Simulation summary

| formula | symmetry | theory | computed VBM–CBM gap [eV] |
|---|---|---|---|
| ordered Hf₀.₅Zr₀.₅O₂ | Pmmn | PBE | 4.19 |